First-principles data

DFT-PBEsol predicts that InN3Sc2 in P-3m1 (+1% (10-10) biaxial strain) has a lowest optical-branch frequency at the BZ center (negative for an imaginary mode) of 73.55 cm^-1, an average high-frequency dielectric constant of 9.763 and a static refractive index n(0) averaged over directions of 3.124. SevenNet-0 (machine-learned potential) gives ordered W0.5Mo0.5O3 in P4mm a lowest optical-branch frequency at the BZ center (negative for an imaginary mode) of -66.80 cm^-1. DFT (LDA) gives ordered W0.5Mo0.5S2 in P-6m2 (at 1 gigapascals) a lowest optical-branch frequency at the BZ center (negative for an imaginary mode) of 36.46 cm^-1. DFT-PBE predicts that ordered W0.5Mo0.5N in Pmm2 has a lowest optical-branch frequency at the BZ center (negative for an imaginary mode) of 97.49 cm^-1. SevenNet-0 (machine-learned potential) predicts that Al3Y in Fm-3m has a lowest optical-branch frequency at the BZ center (negative for an imaginary mode) of 187.1 cm^-1. WC gives GaSn in P63/mmc a lowest optical-branch frequency at the BZ center (negative for an imaginary mode) of 87.08 cm^-1. MACE-MPA-0 (machine-learned potential) predicts that GaIn2P3 in Imm2 ([010]–[001] shear strain: +6.75%) has a lowest optical-branch frequency at the BZ center (negative for an imaginary mode) of 73.17 cm^-1. PET-MAD-S 1.6 (machine-learned potential) gives Cd5Zn3Te8 in Cm a lowest optical-branch frequency at the BZ center (negative for an imaginary mode) of 25.08 cm^-1. PET-OMat-S (machine-learned potential) predicts that a sheet of ScBCO has a lowest optical-branch frequency at the BZ center (negative for an imaginary mode) of -281.7 cm^-1. MACE-MPA-0 (machine-learned potential) predicts that a 2D form of CuO2Pb has a lowest optical-branch frequency at the BZ center (negative for an imaginary mode) of 134.3 cm^-1. PET-OMat-S (machine-learned potential) gives EuSiN2 in P3m1 a lowest optical-branch frequency at the BZ center (negative for an imaginary mode) of 157.2 cm^-1. PBE+D3(BJ) predicts that STeW in P-6m2 (+2.4% biaxial strain in (0001), no Poisson relaxation) has a lowest optical-branch frequency at the BZ center (negative for an imaginary mode) of 27.19 cm^-1.